First-principles data

NiC2O4 in P21/c by MS-PBEl => largest spin moment on one atom 1.690 μB
monoclinic hafnium vanadium tin sulfide HfVSnS6 in Cm, No. 8 by rev-vdW-DF2 => largest spin moment on one atom 0.960 μB